Simulation summary

Task: estimate the HISS result for N on O's site near the interface of amorphous HfO2 on amorphous InGa3Zn2O8 (6.4 Å into the amorphous InGa3Zn2O8 from interface 1, at a site bonded to 2 Ga + 1 In) (remark: one site in one model; the same calculation in HSE06 missed its lab check).
Answer: +1/0 CTL referenced to the VBM of amorphous InGa3Zn2O8 2.01 eV and 0/-1 CTL referenced to the VBM of amorphous InGa3Zn2O8 2.32 eV

Task: estimate the TASK result for C substituting for O, with H added, near the a-Al2O3/a-InGa3Zn2O8 interface (in the amorphous InGa3Zn2O8, 5.9 Å away from interface 1) (remark: one site in one model; the glass itself may hold the carrier; the passivant doesn't stay bonded at the defect; includes a wider rearrangement of the stack; an unsure charge correction; the same calculation in HSE06 missed its lab check).
Answer: +5/+1 CTL referenced to the VBM of amorphous InGa3Zn2O8 2.10 eV